NiGe(010)/Ge(001) contact with Sn dopant atoms on interfacial Ge sites, 0.78 × 10¹⁴ atoms per square centimeter | r2SCAN meta-GGA (remark: an idealized interface; this method failed its lab check) | segregation energy (from the interior of Ge): -0.33 eV | segregation energy (from the interior of NiGe): -0.41 eV
NiSi(100)/Si(111) contact with Ga dopant atoms on interfacial Si sites, 1.3 × 10¹⁴ atoms per square centimeter | r2SCAN meta-GGA (remark: the contact is strongly strained; the reference site may not be converged; an idealized interface; this method failed its lab check) | segregation energy (from the interior of Si): -0.95 eV | segregation energy (from the interior of NiSi): -0.40 eV | partition energy (inside NiSi less inside Si): -0.56 eV
Cl as an interstitial at the interface of C54-TiSi2(311) on Si(111), 0.43×10¹⁴ per cm² | r2SCAN meta-GGA (remark: another sort of site lies lower; the contact is strongly strained; an idealized interface; this method failed its lab check) | segregation energy (from the interior of Si): -1.78 eV | segregation energy (from the interior of C54-TiSi2): -3.06 eV
N substituting for Ge or Si at the Ge/Si(001) heterointerface, 1.69 × 10¹⁴ atoms per square centimeter | r2SCAN meta-GGA (remark: another sort of site lies lower) | segregation energy (from the interior of Si): -0.04 eV | segregation energy (from the interior of Ge): -0.50 eV | partition energy (inside Ge less inside Si): 0.46 eV
Pt in place of Ni at the interface of NiGe(001) on Ge(001), 1.03×10¹⁴ per cm² | r2SCAN meta-GGA (remark: the contact is strongly strained; an idealized interface; this method failed its lab check) | segregation energy (from the interior of NiGe): -0.18 eV
Si(001)/PtSi(001) heterointerface with N atoms occupying Si sites, 0.84 × 10¹⁴ atoms per square centimeter | r2SCAN meta-GGA (remark: another sort of site lies lower; the reference site may not be converged; an idealized interface; this method failed its lab check) | segregation energy (from the interior of Si): -1.83 eV | segregation energy (from the interior of PtSi): -2.66 eV | partition energy (inside PtSi less inside Si): 0.82 eV
Ge in place of Ga at the interface of Pt(110) on β-Ga2O3(100), 1.89×10¹⁴ per cm² | r2SCAN meta-GGA (remark: a lone dopant may differ; an idealized interface; this method failed its lab check on Si and Ge) | segregation energy (from the interior of β-Ga2O3): -1.11 eV | shift of the electron barrier (doped less clean): -0.26 eV
Si(110)/NiSi$_2$(110) heterointerface with Sn atoms occupying Si sites, 1.59 × 10¹⁴ atoms per square centimeter | r2SCAN meta-GGA (remark: an idealized interface; this method failed its lab check) | segregation energy (from the interior of Si): -0.17 eV | segregation energy (from the interior of NiSi2): -0.82 eV | partition energy (inside NiSi2 less inside Si): 0.65 eV | shift of the electron barrier (doped less clean): -0.05 eV
Ti_Si at the abrupt SiO$_2$/Si(001) interface, 1.69 × 10¹⁴ atoms per square centimeter | HSE06 hybrid DFT (remark: another sort of site lies lower; an idealized interface; this method failed its lab check) | segregation energy (from the interior of Si): -3.00 eV | potential step from the dopant (rise of SiO2's bands against Si's): -0.03 eV
Pt dopant on the interfacial Ni site of the NiSi$_2$(110)/Si(110) contact, 1.59 × 10¹⁴ atoms per square centimeter | r2SCAN meta-GGA (remark: another sort of site lies lower; an idealized interface; this method failed its lab check) | segregation energy (from the interior of NiSi2): -0.36 eV | shift of the electron barrier (doped less clean): 0.01 eV
Sn in place of Ge at the interface of GeO2 on Ge(001), 1.55×10¹⁴ per cm² | r2SCAN meta-GGA (remark: an idealized interface; this method failed its lab check) | segregation energy (from the interior of Ge): -0.08 eV | potential step from the dopant (rise of GeO2's bands against Ge's): 0.01 eV
Pt substituting for Co at the type-A CoSi$_2$(111)/Si(111) interface, 0.65 × 10¹⁴ atoms per square centimeter | r2SCAN meta-GGA (remark: another sort of site lies lower; the contact is strongly strained; an idealized interface; this method failed its lab check) | segregation energy (from the interior of CoSi2): 0.46 eV